Q: What does r2SCAN+D3(BJ) give for tetragonal Sc2RuZn2 in I4/mmm (remark: doubtful: it includes the strain energy of another functional's geometry)?
A: The formation energy is -0.48 eV/atom.

Q: What does DFT (LDA) give for hexagonal YPd2Al3 in P6/mmm?
A: The formation energy is -0.89 eV/atom.

Task: estimate the PET-OMat-S (machine-learned potential) result for TaPdZn2 in P4/mmm.
Answer: formation energy -0.22 eV/atom

Q: What does r2SCAN+SOC give for trigonal Nb6CN2 in P312?
A: The formation energy is -0.93 eV/atom.

Task: estimate the PET-OMat-S (machine-learned potential) result for orthorhombic GeSiC in Imm2.
Answer: formation energy 0.40 eV/atom

Task: estimate the r2SCAN+rVV10 result for orthorhombic LaLuInF7 in Amm2.
Answer: formation energy -3.82 eV/atom

Task: estimate the MACE-MPA-0 (machine-learned potential) result for monoclinic BaSr2Cu6Ga3 in C2/m.
Answer: formation energy -0.25 eV/atom

Q: What does hybrid DFT (HSE06) give for tetragonal HgZnC4N4S4 in I-4 (remark: doubtful: it includes the strain energy of another functional's geometry)?
A: The formation energy is 0.11 eV/atom.

Task: estimate the r2SCAN+D3(BJ) result for monoclinic bismuth trisulfide in C2/c.
Answer: formation energy -0.46 eV/atom
Experiment gives Bi2S3 (Pnma) a formation enthalpy of -143 kJ/mol (298 K).

Task: estimate the DFT (r2SCAN) result for tetragonal Ti2AlRh in P4/mmm.
Answer: formation energy -0.60 eV/atom

Q: What does SCAN+rVV10 give for cubic Rb2NbMnF6 in Fm-3m?
A: The formation energy is -2.84 eV/atom.

Task: estimate the r2SCAN+D3(BJ) result for trigonal Mg2Hg2SSe3 in P3m1.
Answer: formation energy -0.86 eV/atom

Q: What does SCAN+rVV10 give for monoclinic CsRbLiSb in P21/m?
A: The formation energy is -0.57 eV/atom.

Task: estimate the DFT (PBEsol) result for cubic Y2CuGa in Fm-3m.
Answer: formation energy -0.43 eV/atom

Q: What does optPBE-vdW give for monoclinic Co2P2SeS in P21?
A: The formation energy is -0.51 eV/atom.

Task: estimate the DFT (PBEsol) result for monoclinic Zn3CdSSe2Te in Pm.
Answer: formation energy -0.56 eV/atom

Q: What does hybrid DFT (HSE06) give for rhombohedral LaNi2Sn in R-3m?
A: The formation energy is -0.54 eV/atom.

Task: estimate the rVV10 result for Ti6IrPd in I4/mmm.
Answer: formation energy -0.41 eV/atom

Task: estimate the AM05 result for hexagonal Ti4InGeC2 in P-6m2 (remark: doubtful: it includes the strain energy of another functional's geometry).
Answer: formation energy -0.83 eV/atom

Q: What does rMS-RPBEl give for hexagonal MoVSe4 in P-6m2 (remark: doubtful: it includes the strain energy of another functional's geometry)?
A: The formation energy is -0.62 eV/atom.

Task: estimate the PET-OMat-S+D3(BJ) (machine-learned potential) result for AgAlSnTe4 in I-4.
Answer: formation energy -0.21 eV/atom

Task: estimate the PET-MAD-S 1.6 (machine-learned potential) result for tetragonal LaMgAg in I4/mmm (remark: doubtful: it relaxed to a cell whose proportions differ from the given one's by over 8%).
Answer: formation energy -0.24 eV/atom

Q: What does MACE-MPA-0 (machine-learned potential) give for rhombohedral Cu2SnSb in R3m?
A: The formation energy is 0.12 eV/atom.

Q: What does MS0 give for triclinic nickel orthovanadate in P-1 (remark: doubtful: it includes the strain energy of another functional's geometry)?
A: The formation energy is -1.88 eV/atom.

Task: estimate the DFT (PBEsol) result for monoclinic CdHg3ZnSTe4 in Cm.
Answer: formation energy -0.27 eV/atom

Q: What does DFT (r2SCAN) give for orthorhombic HgZn5Se6 in C222?
A: The formation energy is -0.74 eV/atom.

Q: What does r2SCAN+rVV10 give for rhombohedral NaTlO in R-3m?
A: The formation energy is -1.08 eV/atom.

Task: estimate the optB88-vdW result for PbSiC3 in R-3m (remark: doubtful: it includes the strain energy of another functional's geometry).
Answer: formation energy 0.97 eV/atom

Task: estimate the hybrid DFT (HSE06) result for tetragonal TiPt2Cu in I4/mmm.
Answer: formation energy -0.89 eV/atom

Q: What does SOGGA give for Ca2IrCdC in P4/mmm?
A: The formation energy is -0.23 eV/atom.

Task: estimate the r2SCAN+SOC result for MgCd5Pt4Au2 in I4/mmm.
Answer: formation energy -0.38 eV/atom

Q: What does PBEsol+D3(BJ) give for hexagonal Na3Sr3AsSb2 in P-62m?
A: The formation energy is -0.89 eV/atom.